Li₂MnSiO₄ (Pc, #7) by r²SCAN+U -> mean atoms-in-molecules (AIM) charge on Li 0.90 e, mean atoms-in-molecules (AIM) charge on Mn 1.48 e, mean atoms-in-molecules (AIM) charge on Si 3.30 e, mean atoms-in-molecules (AIM) charge on O -1.64 e